Simulation summary

amorphous oxide of In and Zn in the atomic ratio 1:5, O atom (bonded to 3 In and 1 Zn at 2.06 to 2.22 Å), pristine, quenched model 4 by r2SCAN (remark: such values missed their lab check; a learned potential made the glass; the sign means little, as η is near 1) => quadrupole coupling C_Q of ¹⁷O 2.66 MHz, field-gradient asymmetry η 0.94
a Ga vacancy near the interface of HfO2 on GaN(0001), 6.1 Å into the GaN from interface 1, the Ga face, (0001), of GaN against HfO2, at a site bonded to 4 N by r2SCAN (remark: one site in one model; a broken-symmetry spin state; the same calculation in HSE06 missed its lab check) => effective correlation energy U (charge 0) 0.85 eV
reaction CH* → C* + H* on Co/Si-terminated CoSi(100) precovered with 15.4 Si per nm², surface cell area 1.17 nm² by harmonic transition-state theory on r2SCAN+rVV10//rev-vdW-DF2 (remark: the same calculation in rev-vdW-DF2 missed its lab check on clean surfaces' barriers; the slab's lower magnetic state isn't used) => log10 of the forward rate constant in s⁻¹ (200 °C) -8.7, log10 of the forward rate constant in s⁻¹ (300 °C) -4.8, log10 of the forward rate constant in s⁻¹ (400 °C) -2.1
borophosphosilicate glass (BPSG) with 3 B and 2 P atoms per 14 Si atoms (Si₂₈B₆P₄O₇₅ cell), one NH3 molecule, at one cell's bottleneck, in a ring of 9 Si, 1 B, 2 P and 12 O atoms, centred 2.25 Å from the nearest atom of the undisturbed glass, closest contact H to O 2.10 Å, at the transition state by r2SCAN+rVV10 (remark: the glass is a bond-switching model; the barrier is only a lower bound for its path; a lower path may be missing) => harmonic wavenumber of the guest with the glass held still (7th highest mode) 450 cm-1, harmonic wavenumber of the guest with the glass held still (8th highest mode) 270 cm-1, harmonic wavenumber of the guest with the glass held still (9th highest mode) 250 cm-1, harmonic wavenumber of the guest with the glass held still (10th highest mode) 180 cm-1, harmonic wavenumber of the guest with the glass held still (11th highest mode) 160 cm-1
F⁻-induced Si–N bond scission in Si(NH₂)₂(OH)-NHSiH₃ (a cluster representing silicon nitride) in water, A-type (associative) path, +1 explicit H2O, 1 M etchant by PBE0-D3(BJ)/SMD//B3LYP-D4 (remark: this method missed its lab check; with so few waters the separated reactants lie too high, so the etchant seems too reactive) => Gibbs energy of the reactant complex relative to the separated reactants (25 °C) -5.6 kJ/mol, Gibbs energy of the first transition state relative to the separated reactants (Si-F forms, 25 °C) 31.7 kJ/mol, Gibbs energy of the first intermediate relative to the separated reactants (adduct, 25 °C) 11.0 kJ/mol, Gibbs energy of the second transition state relative to the separated reactants (H transfer, 25 °C) 43.4 kJ/mol, Gibbs energy of the second intermediate relative to the separated reactants (adduct, 25 °C) 47.3 kJ/mol, Gibbs energy of the product complex relative to the separated reactants (25 °C) -9.6 kJ/mol
corundum (Al₂O₃), Ga–Cu defect pair (Ga_Al–Cuᵢ), charge +3, spin 1, about C1 symmetry, nucleus: Cu with 6 O at 1.90 to 1.92 Å and 1 Al at 2.28 Å, part of the defect and with the most spin by PBEsol on HSE06 geometries (remark: transition-metal guests' couplings missed their lab check; much of the isotropic part may be the PAW potential's error; the orbital term is left out, and may be large) => isotropic ⁶³Cu hyperfine coupling a -173 MHz
formation of neutral [Sr(C₆H₄O₂)(H₂O)₆] plus H₂O and H⁺ from the [Sr(C₆H₅O₂)(H₂O)₇]⁺ cation in water, ligand, in any protonation state: catecholate by ωB97M-V/SMD//B3LYP-D4 with 12 explicit outer waters (remark: this method missed its lab check; the method's mean absolute error on like measurements is 1.6 log units) => pKa at 25 °C 7.2, standard Gibbs energy of reaction at 25 °C 41.2 kJ/mol
C on N's site with added H near the interface of Si3N4 on the polar faces of GaN, depth 3.9 Å in the GaN, Ga-polar (0001) face against Si₃N₄, interface 1 by HSE06 (remark: one site in one model; not checked against measurements) => binding energy (positive if bound) relative to a free H atom (charge 0 before and after) 3.35 eV, binding energy (positive if bound) relative to a free H atom (Fermi level at the VBM of GaN) 3.35 eV, binding energy (positive if bound) relative to a free H atom (Fermi level at mid-gap of GaN) 2.65 eV, binding energy (positive if bound) relative to a free H atom (Fermi level at the CBM of GaN) 1.04 eV
tetragonal P4mm PbZr₀.₅Ti₀.₅O₃(001) ferroelectric capacitor with Au(001) electrodes under short-circuit boundary conditions, 17 cation planes thick, ending in PbO, ordered alloy, fcc Au strained to fit the film, abrupt single-domain model by r2SCAN+rVV10 (remark: not checked against measurements) => lower principal strain of the electrode to fit the film (positive if tensile) -3.0 %, higher principal strain of the electrode to fit the film (positive if tensile) -3.0 %
aqueous reaction Si(NHSiH₃)₂(NH₂)-NH₂ + HF + H₃O⁺ (Si–N cleavage, silicon nitride cluster model), 3 additional explicit water molecules, 1 M preassociated etchant, associative pathway by ωB97M-V/SMD//B3LYP-D4 (remark: this method missed its lab check; rough, as its top isn't a saddle; ωB97M-V's Si-N barriers are far below those from measured etch rates) => log10 of the Eyring rate per bond in s⁻¹ (25 °C, 1 mol/L of preassociated etchant) 6.8
Pt(111)/w-Al₀.₆₇Sc₀.₃₃N(0001)/Pt(111) capacitor in short circuit, 8-cation-plane film, zigzag-chain ordered alloy, fcc Pt electrodes strained in-plane to match the film, sharp interfaces, single domain, Mo monolayer in place of the interfacial Pt plane of the top electrode, P directed toward the top interface by PBEsol on r2SCAN+rVV10 geometries (remark: not checked against measurements; an electrode reconstructed) => shift of the top interface's electron barrier from the unmodified interface's -0.67 eV
fluorinated monoclinic HfO2(-111), with 18.3 F per nm², one impact of a neutral 25 eV Xe atom, incident along the normal, on a line that passes 1.14 Å from F 1.0 Å above the top and 1.30 Å from Hf 0.5 Å below the top, slab at 0 K, at the moment of the greatest force on the projectile by r2SCAN molecular dynamics (remark: one trajectory, not a mean) => force on the projectile 21.6 eV/Å, distance from the projectile to the nearest Hf atom 2.18 Å, depth of the projectile (below the host's highest atom, negative above it) -1.04 Å
amorphous oxide of Ga and Zn in the atomic ratio 2:1, O atom (neighbours Ga at 1.84 Å (which has 4 O), Zn at 1.95 Å (4 O), Ga at 1.96 Å (5 O)), non-defective cell, melt-quench realization 8, spectrum broadened by 1 eV, photon energies calibrated using the experimental ZnO peak by r2SCAN with half a core hole (remark: such values missed their lab check; a learned potential made the glass) => onset of the O K-edge absorption (where the cross-section reaches 0.25 Mb) 532.29 eV, centroid of the O K-edge absorption (over 528 to 548 eV) 539.11 eV, peak energy of the O K-edge absorption (1st of 2 peaks) 534.5 eV, peak energy of the O K-edge absorption (2nd of 2 peaks) 538.0 eV
amorphous SiO2 with 4.1 OH per nm², etch step (*O)2SiF2 + H(g) → (*O)SiHF2 + *O• (H• breaking the Si-O back bond, from the Si side; once the site has reacted with 1 HF), at a site with one Si that starts bonded to F at 1.57, F at 1.58, O at 1.60 and O at 1.61 Å, whose 1.61 Å bond breaks, 1.45 nm² cell by HSE06-D3(BJ)//r2SCAN+rVV10 (remark: not checked against measurements; its electronic state is in doubt; one patch of a glass that a learned potential made; one site of one small amorphous model; other bonds change too; the surface is metastable, as it has a lower form) => reaction energy (from the separated reactants to the product) 1.87 eV
non-crystalline In–Ga–Zn oxide with [In]:[Ga]:[Zn] = 3:1:1, In atom (with a share of the trapped electrons; neighbours O at 2.17, 2.22, 2.26, 2.29 and 2.34 Å; nearest metal In at 2.86 Å; 1.82 Å from the defect) at an O vacancy with one H 2.8 Å away (charge -1; as H on metal; the missing O was bonded to 3 In; the metals nearest to the vacant site are In at 1.6 Å, In at 1.8 Å, In at 2.3 Å, In at 3.2 Å and Ga at 3.6 Å) by HSE06 on r2SCAN geometries (remark: such values missed their lab check, which had only other elements; a learned potential made the glass; it may ionize in a larger cell; metals trap two of the electrons, and in HSE06 such forms are almost never as stable as charge +1) => quadrupole coupling C_Q of ¹¹⁵In 192 MHz, field-gradient asymmetry η 0.52
the aqueous cleavage of the Si-N bond of SiF3-NHBH2 (a cluster model of SiBN) by HF, 3 further explicit waters, etchant at 1 mol/L, associative path by PBE0-D3(BJ)/SMD//B3LYP-D4 (remark: this method missed its lab check) => Gibbs energy of the reactant complex relative to the separated reactants (25 °C) 25.9 kJ/mol, Gibbs energy of the first transition state relative to the separated reactants (Si-F forms and 2 H transfers, 25 °C) 33.4 kJ/mol, Gibbs energy of the first intermediate relative to the separated reactants (adduct, 25 °C) 5.6 kJ/mol, Gibbs energy of the second transition state relative to the separated reactants (2 H transfers, 25 °C) 42.7 kJ/mol, Gibbs energy of the second intermediate relative to the separated reactants (adduct, 25 °C) 24.1 kJ/mol, Gibbs energy of the product complex relative to the separated reactants (25 °C) -33.8 kJ/mol